When La on Hf's site next to Zr on Hf's site in monoclinic HfO2 in P21/c (charge +1, spin 1, about C1 symmetry, nucleus: Hf with 7 O at 2.00 to 2.30 Å, 3.98 Å from the atom with the most spin) is calculated with r²SCAN on HSE06 geometries (remark: the isotropic part lacks core polarization), the isotropic hyperfine coupling constant of ¹⁷⁷Hf is -9.80 MHz and the ¹⁷⁷Hf anisotropic hyperfine parameter b (A∥ = a + 2b) is 0.61 MHz.